When CaYPdGa (F-43m, cubic) is calculated with r2SCAN, the permittivity at 633 nm (ε1) is 1.1 and the permittivity at 633 nm (ε2) is 5.0.

We ran r2SCAN on KTi2H2F11 (P-1) and found that its nearest neighbours (H–F) is 0.95 Å, its nearest neighbours (Ti–F) is 1.77 Å and its nearest neighbours (K–F) is 2.65 Å.

When KGdSiTe<sub>4</sub> (P2<sub>1</sub>, monoclinic) is calculated with r²SCAN+rVV10, the field gradient Vzz (K) is 0.75 ×10²¹ V/m², the field gradient's asymmetry (K) is 0.29, the quadrupole coupling size (K) is 1.09 MHz, the highest NQR line (K) is 0.554 MHz, the field gradient Vzz (Gd) is -6.02 ×10²¹ V/m² and the field gradient's asymmetry (Gd) is 0.40.

When Sc2Pd9Ag (P4/mmm) is calculated with r2SCAN, the states at the Fermi level per eV per atom of its element (Sc 3d) is 0.49, the states at the Fermi level per eV per atom of its element (Pd 4d) is 0.78 and the states at the Fermi level per eV per atom of its element (Ag 4d) is 0.16.

We ran HSE06 on Rb<sub>2</sub>Na<sub>3</sub>Br<sub>5</sub> (C2/m, monoclinic) and found that its theoretical least direct gap is 5.23 eV, its theoretical band gap with spin-orbit coupling is 5.12 eV and its theoretical least direct gap with spin-orbit coupling is 5.12 eV.

We ran r²SCAN+rVV10 on C<sub>9</sub>H<sub>11</sub>BO<sub>4</sub> (P-1, triclinic) and found that its bulk modulus is 16 GPa.

When AgNO<sub>3</sub> (silver(I) nitrate) (Pbca, orthorhombic) is calculated with r2SCAN, the electron mass (along c) is 1.0 m_e, the electron mass (along b) is 2.0 m_e and the electron mass (along a) is 2.4 m_e.

When the 155Gd Mössbauer spectrum of Ba<sub>3</sub>GdScS<sub>6</sub> (R-3c, rhombohedral) is calculated with r²SCAN+rVV10, the isomer shift against a source in SmPd3 (Gd) is 0.51 mm/s, the quadrupole coupling (Gd) is -8.41 mm/s, the field gradient Vzz (Gd) is -19.1 ×10²¹ V/m² and the field gradient's asymmetry (Gd) is 0.00.

When Mg<sub>2</sub>CuAu<sub>4</sub>Sn (R-3m, rhombohedral) is calculated with r2SCAN, the formation energy is -0.3 eV per atom.

We ran r²SCAN+U on CuNi<sub>2</sub>TeO<sub>6</sub> (P1, triclinic) and found that its field gradient Vzz (Cu) is -23.7 ×10²¹ V/m², its field gradient's asymmetry (Cu) is 0.23, its quadrupole coupling size (Cu) is 126 MHz, its highest NQR line (Cu) is 63.5 MHz, its field gradient Vzz (Te) is -7.10 ×10²¹ V/m² and its field gradient's asymmetry (Te) is 0.09.

When La<sub>4</sub>Pt<sub>3</sub> (R-3c, rhombohedral) is calculated with r2SCAN, the interband ε2 (0.5 eV) is 72, the interband ε2 (0.75 eV) is 45, the interband ε2 (1 eV) is 43, the interband ε2 (1.25 eV) is 36, the interband ε2 (1.5 eV) is 24 and the interband ε2 (2 eV) is 14.

When HgInAsSe (R3m, rhombohedral) is calculated with HSE06, the theoretical least direct gap is 0.20 eV, the theoretical band gap with spin-orbit coupling is 0.08 eV and the theoretical least direct gap with spin-orbit coupling is 0.08 eV.

When Ti<sub>4</sub>Rh<sub>3</sub>Pd<sub>2</sub> (C2/m, monoclinic) is calculated with r2SCAN, the mean Bader basin volume (Ti) is 9.8 Å³, the mean Bader basin volume (Rh) is 19.7 Å³ and the mean Bader basin volume (Pd) is 18.6 Å³.

When K<sub>4</sub>TeO<sub>5</sub> (I4, tetragonal) is calculated with r2SCAN, the electron effective mass is 0.63 electron masses.

We ran r2SCAN on CaLa<sub>3</sub>Ir<sub>8</sub> (R3m, rhombohedral) and found that its states at Fermi level with spin-orbit coupling is 0.70 per eV per atom and its cohesive energy with spin-orbit coupling is 6.11 eV/atom.

When Ca<sub>2</sub>CuRuO<sub>6</sub> (C2, monoclinic) is calculated with r²SCAN shifted to the HSE06 gap, the theoretical onset above band gap is 0.51 eV, the onset of direct absorption at 10 per μm is 1.55 eV, the direct absorption at 589 nm is 55 per μm and the efficiency of an ideal solar cell 0.5 μm thick by direct absorption is 18.9 %.

When Hf<sub>4</sub>AgAu (P4/mmm, tetragonal) is calculated with r2SCAN, the reflectance (450 nm) is 51 %, the reflectance (550 nm) is 50 %, the reflectance (633 nm) is 52 % and the reflectance (650 nm) is 54 %.

When Sc4CSe2 (Cmmm) is calculated with r2SCAN, the wavelength (dip in reflectance) is 500 nm and the reflectance (dip in reflectance) is 26 %.

We ran r²SCAN+rVV10 on TlYbI<sub>3</sub> (Cmcm, orthorhombic) and found that its theoretical band gap is 0.7 eV.

When NaAsTeO<sub>6</sub> (P-31c, trigonal) is calculated with r2SCAN, the quadrupole coupling size (O) is 7.34 MHz and the highest NQR line (O) is 1.95 MHz.

When KLuCoO<sub>3</sub> (Cmcm, orthorhombic) is calculated with HSE06, the theoretical least direct gap is 3.54 eV.

We ran r²SCAN+rVV10 shifted to the HSE06 gap on CsAuI<sub>2</sub>Br<sub>2</sub> (P2<sub>1</sub>/c, monoclinic) and found that its refractive index at 589 nm (along c) is 1.91, its refractive index at 589 nm (along b) is 2.66 and its refractive index at 589 nm (perpendicular to the bc plane) is 3.39.

We ran r2SCAN on Sc<sub>3</sub>Zn<sub>3</sub>In<sub>2</sub> (Cmcm, orthorhombic) and found that its electrons per atom (filled shells, In 5p) is 3.1 and its band centre from the Fermi level (filled shells, In 5p) is -2.63 eV.

We ran r²SCAN+rVV10 on C<sub>2</sub>H<sub>20</sub>CuLi<sub>2</sub>N<sub>6</sub>O<sub>22</sub>P<sub>6</sub> (P-1, triclinic) and found that its magnetic moment is 0.0 μB per atom.